Simulation summary

Q: What does DFT (r2SCAN) give for the point defect Ge_Ga in BaZn3Ga4 (space group P4/mmm, #123) (1 in 16)?
A: The density of states within about 0.4 eV of the Fermi energy is 0.335 states/eV per atom.

Task: estimate the HSEsol result for the point defect B_C (site 2 of 2) in Ti4AgC3 (space group P63/mmc, #194) (16.7% B).
Answer: density of states within about 0.4 eV of the Fermi energy 0.388 states/eV per atom